Crystal, Space group, System, Theory, Remark, Result
monoclinic Ba3La3AsP2Se3, "Cm, No. 8", -, DFT (r2SCAN), -, polycrystalline shear wave velocity 2.484 km s⁻¹; Debye temperature (elastic) 257.3 K
Pt2Zn4AlSi, -, "(11-20) slab, thickness ≈ 10 Å, indices referred to the ordered cell, Pd substituted for the outermost Pt", DFT-PBEsol, -, mean nearest-neighbour distance 2.492 Å; distance between the outermost atomic planes 8.620 Å; distance from a substituent to the closest unsubstituted atom of the slab 2.327 Å
trigonal NiAgCu4, "P-3m1, No. 164", -, SevenNet-l3i5 (machine-learned potential), -, mean atomic volume 12.9 A^3/atom
tetragonal Ti6MoW3Rh2, "I4mm, No. 107", -, MS2, doubtful: it includes the strain energy of another functional's geometry, mixing enthalpy with respect to P4/mmm Ti3Mo2Rh and P4/mmm Ti3W2Rh -0.170 meV per atom
tetragonal In3SbSe2, "I4/mmm, No. 139", "neutral antimony-on-indium antisite defect (SbIn) (next to 1 Sb and 5 Se), supercell of 30 atoms", DFT (r2SCAN), -, average outward breathing displacement of the defect's nearest neighbours -0.006 Å; maximum change in position of a host atom 0.134 Å
cubic Mn3Rh (111), "Pm-3m, No. 221", 6.2-Å-thick slab, DFT-PBEsol, doubtful, electron work function 5.14 eV
rhombohedral Sc4Ru2GaSn, "R-3m, No. 166", "neutral vacant tin site (VSn), vs. pure elements, 32 atoms/cell", hybrid DFT (HSE06), doubtful: it includes the strain energy of another functional's geometry, formation enthalpy 1.24 eV
orthorhombic ZnSbI, "Cmcm, No. 63", "freestanding sheet, 2-layer-thick film", HSE12+SOC, -, calculated band gap Eg 1.51 eV
tetragonal Y2SiGeO7, "P43, No. 78", -, DFT (r2SCAN), -, directionally averaged hole effective mass (harmonic mean) 5.752 m_e; GH 64.07 GPa; E_Hill 168.4 GPa; mixing enthalpy with respect to P43212 Y2Ge2O7 and P43212 Y2Si2O7 1.056 meV per atom; ν_VRH 0.314; vL (polycrystal) 7.111 km s⁻¹
CoCrFeO4, Imma, "neutral Cr vacancy, 28-atom cell, from the pure elements", DFT (r2SCAN), not the ground state, formation enthalpy 5.70 eV
ZrSeTe, P63mc, "sheet, 1 layer", mBEEF, doubtful: it includes the strain energy of another functional's geometry, formation enthalpy -1.21 eV per atom
tetragonal Hf2NbGe, "P4/mmm, No. 123", "neutral hafnium-on-germanium antisite defect (HfGe), supercell of 32 atoms", optB88-vdW, -, density of states within about 0.4 eV of the Fermi energy 0.795 states/eV per atom
TaNi2Al3, P4/mmm, "(110) surface, 8.1 Å film", DFT (r2SCAN), -, density of states within about 0.2 eV of the Fermi energy 0.584 states/eV per atom
cubic YRh7, "Fm-3m, No. 225", "copper substitutional on rhodium (CuRh) (next to 12 Rh), substituted fraction x = 1/28", SOGGA, -, density of states within about 0.4 eV of the Fermi energy 0.995 states/eV per atom
Au5Sn2Sb2, C2/m, "neutral Sn-on-Sb antisite, 27-atom cell", HISS, -, density of states within about 0.4 eV of the Fermi energy 0.308 states/eV per atom
tetragonal ZrRh5Si, "P4/mmm, No. 123", "neutral argon in an interstitial position (Ar_i), vs. pure elements, 28 atoms/cell", SCAN+rVV10, doubtful: it includes the strain energy of another functional's geometry, formation enthalpy 6.68 eV